Within RPBE//rev-vdW-DF2, CH₂C adsorbed at the Ni-terminated (100) face of δ-Ni₂Si, with axes b < a < c (remark: the same calculation in rev-vdW-DF2 missed its lab check) is found to have a formation energy (reference species: CH₄(g), H₂(g)) of 3.04 eV.
the gas-phase dissociation C2H5Br → CH2BrCH2 + H (parent molecule: bromoethane) was studied in r2SCAN-D4//ωB97X-D3(BJ) (remark: not checked against measurements), where its bond dissociation energy at 0 K equals 3.97 eV.